r2SCAN on HSE06 geometries run on monoclinic zirconium oxide, complex of nitrogen on the oxygen site and the hydrogen interstitial, charge +1, spin 1/2, on the O site with 3 Zr at a mean 2.09 Å, about C1 symmetry, nucleus: Zr with 6 O at 2.10 to 2.22 Å, 1 N at 2.22 Å and 1 H at 2.38 Å, 2.22 Å from the atom with the most spin (remark: this charge is never the stable one; the sign means little, as η is near 1) finished: ⁹¹Zr nuclear quadrupole coupling constant (NQCC) = 14.7 MHz
DD-PBE0 on HSE06 geometries run on HfZrO4 (Pc), interstitial O, polar orthorhombic phase, Hf and Zr in alternate (001) planes, charge -1, spin 1/2, about C1 symmetry, nucleus: Zr with 8 O at 2.07 to 2.51 Å, 2.11 Å from the atom with the most spin (remark: this charge is never the stable one) finished: ⁹¹Zr nuclear quadrupole coupling constant (NQCC) = -41.9 MHz, Voronoi spin population of the atom = -0.014 electrons